Crystal	Symmetry	Case	Functional	Remark	Result	observed
AsCa₂K₂Sb	P4mm, #99	-	MACE-MPA-0+D3(BJ) (machine-learned potential)	-	bulk modulus 27 GPa	-
As₃BGaY	C222₁, #20	-	HSE06	-	highest zone-centre vibration of the computed cell 572.6 cm⁻¹	-
BeO	I4/m	+3% biaxial strain in the (001) plane	PBEsol	without LO-TO splitting	top optical phonon 978 cm-1	unstrained BeO (bromellite, P63mc): highest zone-centre phonon = 1097 cm⁻¹ (Raman)
sodium rhodium telluride (NaRhTe₂)	R3̄m, #166	-	PBEsol	-	elastic constant C33 46.24 GPa; elastic constant C44 15.54 GPa; Poisson's ratio (Hill average) 0.293; longitudinal speed of sound in a polycrystal 3.402 km/s; transverse speed of sound in a polycrystal 1.842 km/s; elastic Debye temperature 209.5 K	-
magnesium yttrium selenide (MgY₄Se₇)	Cm, #8	+3% [010] uniaxial strain	PBEsol	without LO-TO splitting	top optical phonon 253 cm-1	-
Nb-V-Cr compound Nb₃V₂Cr	Cmmm, #65	ε_biax = +3.6% in the (001) plane	HSEsol	-	calculated band gap 0.00 eV	-
Ge₂SiSn₅	Cmm2, #35	ε_biax = -1.5% in the (001) plane	r²SCAN	-	volume 31.2 Å³/atom	-
zinc sulfide (ZnS)	P3m1, #156	(101̄0) plane strained biaxially by -1.5%, remaining dimensions unchanged	PBEsol	-	calculated band gap 2.23 eV	ZnS (phase not stated): band gap = 3.8 eV (n-type)
strontium aluminum niobium oxide (Sr₂AlNbO₆)	Fm3̄m, #225	+1.6% strain along [110], no Poisson relaxation	HSE06	-	calculated smallest direct gap 4.436 eV	-
lutetium yttrium bismuth oxide (Lu₂YBiO₆)	R3, #146	-	AK13	-	mean electronic relative permittivity 4.343; long-wavelength refractive index (mean over directions) 2.084; birefringence (extraordinary less ordinary index) -0.060	-
tantalum iridium silicide (TaIrSi)	F4̄3m, #216	-	LDA	doubtful: it includes the strain energy of another functional's geometry	energy of formation -0.72 eV/atom	-
Ni4BP	P4/mmm	-	r²SCAN	-	density of states within about 0.2 eV of the Fermi level 0.475 states/eV per atom; Drude plasma energy (mean over directions) 5.741 eV; Drude plasma energy (in the basal plane) 5.215 eV; Drude plasma energy (along c) 6.671 eV; resistivity times mean free path, ρλ (mean over directions) 8.687 10⁻¹⁶ Ω m²; resistivity times mean free path, ρλ (in the basal plane) 10.85 10⁻¹⁶ Ω m²	-